Calculated properties

tetragonal (P42/nmc) Hf0.5Zr0.5O2 with Y on 6.25% of the cation sites and compensating vacancies on 1.56% of the O sites, clamped to the polar phase's (111) plane at +2% biaxial strain, in its own lowest orientation, one quasi-random Hf15Zr15Y2O63 cell
functional: r2SCAN+rVV10
remark: not checked against measurements; the tetragonal cell is distorted, and is tetragonal only on average
smallest of the three pseudocubic lattice parameters: 5.106 angstrom
middle pseudocubic lattice parameter: 5.128 angstrom
longest pseudocubic lattice constant: 5.225 angstrom

silicon-doped HfO2 in the polar Pca2_1 phase, Si on 6.25% of cation sites, clamped to the polar phase's (001) plane at 0% biaxial strain, in its own lowest orientation, one quasi-random Hf30Si2O64 cell
functional: DFT-LDA
remark: not checked against measurements
smallest of the three pseudocubic lattice parameters: 4.948 angstrom
middle pseudocubic lattice parameter: 4.970 angstrom
longest pseudocubic lattice constant: 5.207 angstrom

monoclinic P21/c HfO2 with 6.25% cation-site Gd doping and 1.56% of O sites vacant for charge compensation, clamped to the polar phase's (001) plane at 0% biaxial strain, in its own lowest orientation, one quasi-random Hf30Gd2O63 cell
functional: GGA-PBEsol
remark: not checked against measurements
smallest of the three pseudocubic lattice parameters: 5.036 angstrom
middle pseudocubic lattice parameter: 5.247 angstrom
longest pseudocubic lattice constant: 5.294 angstrom

Sn-doped monoclinic Hf0.5Zr0.5O2 (P21/c) with 6.25% of cation sites doped and uncompensated O vacancies on 1.56% of O sites, stress-free, one quasi-random Hf15Zr15Sn2O63 cell
functional: DFT-LDA
remark: not checked against measurements
smallest of the three pseudocubic lattice parameters: 5.053 angstrom
middle pseudocubic lattice parameter: 5.168 angstrom
longest pseudocubic lattice constant: 5.227 angstrom